HSE06-D3(BJ)//r2SCAN+rVV10 predicts that the etch step (*O)2Si(CH3)2 + HF(g) → (*O)2SiF(CH3) + CH4(g) (HF replacing CH3) on amorphous SiO2 functionalized with Si-CH3 at 4.1 groups per nm² (Si site with initial bond lengths Si-O 1.64, 1.65 Å and Si-C 1.84, 1.85 Å, breaking the 1.84 Å bond, 1.45 nm² cell) (remark: r2SCAN+rVV10 missed its lab check on barriers; may include the release of crowding strain; one patch of a glass that a learned potential made; one site of one small amorphous model) has an E_a (from the adsorbed state) of 1.93 eV, an energy of the transition state with respect to the infinitely separated reactants of 1.54 eV and a reverse activation energy relative to the adsorbed products of 3.81 eV.

HSE06-D3(BJ)//r2SCAN+rVV10 gives the etch step (*Si)2(*SiH)SiF + HF(g) + H2O(g) → (*Si)(*SiH)SiF2 + *SiH + H2O(g) (HF breaking the Si-Si back bond, with H2O as the proton's relay; biaxially strained by +2%) on Si(100)-(2×1), with one H on each dimer atom (1.23 nm² cell) (remark: r2SCAN+rVV10 missed its lab check on barriers; a higher saddle may lie on the way; the saddle covers only part of the step) an E_a (from the adsorbed state) of 1.27 eV, an energy of the transition state with respect to the infinitely separated reactants of 0.42 eV and a reverse activation energy relative to the adsorbed products of 1.50 eV.